| formula | system | method | change in anion energy upon geometry optimization from the neutral structure [eV] |
|---|---|---|---|
| gaseous V(NtBu)H3 | name: (tert-butylimido)trihydridovanadium | ωB97M-V//ωB97X-D3(BJ) | -0.56 |